First-principles data

1. Be3Mn4Ge3O12Se [P-43n]: r²SCAN+U CBM effective mass 0.41 m_e
2. rhombohedral Fr$_2$LiRh$_3$F$_{12}$ [R$\bar{3}$m]: r²SCAN CBM effective mass 6.10 m_e
3. monoclinic ZnMoO$_4$ [P2$_1$/c]: r²SCAN CBM effective mass 2.50 m_e
4. hexagonal RbVI$_3$ [P6$_3$cm]: r²SCAN+U+rVV10 CBM effective mass 17.00 m_e
5. tetragonal K$_2$TlGaO$_4$ [I$\bar{4}$]: r²SCAN CBM effective mass 0.46 m_e
6. trigonal MgMnSnCl$_6$ [P$\bar{3}$1c]: r²SCAN+U+rVV10 CBM effective mass 1.20 m_e
7. monoclinic Tl$_2$CrZr$_2$S$_6$ [C2/m]: r²SCAN CBM effective mass 1.20 m_e
8. monoclinic KCeGeSe$_4$ [P2$_1$]: r²SCAN+rVV10 CBM effective mass 5.30 m_e
9. rhombohedral Na$_3$CoIn$_3$O$_8$ [R$\bar{3}$m]: r²SCAN+U CBM effective mass 1.20 m_e
10. triclinic C$_{20}$H$_{10}$O$_{18}$Sm$_2$ [P$\bar{1}$]: r²SCAN+rVV10 CBM effective mass 7.20 m_e
11. monoclinic Sr$_2$PdSnO$_6$ [P2$_1$/c]: r²SCAN CBM effective mass 1.20 m_e
12. Na2Er2HfS6 [C2/m]: r²SCAN CBM effective mass 0.65 m_e
13. Tl2Y2Te3S [P3m1]: r²SCAN+rVV10 CBM effective mass 0.65 m_e
14. orthorhombic Y$_2$ZrS$_5$ [Pnma]: r²SCAN CBM effective mass 0.85 m_e
15. orthorhombic PrRuO$_3$ [Pnma]: r²SCAN CBM effective mass 2.70 m_e
16. rhombohedral SrLa$_2$SnO$_6$ [R3]: r²SCAN CBM effective mass 0.59 m_e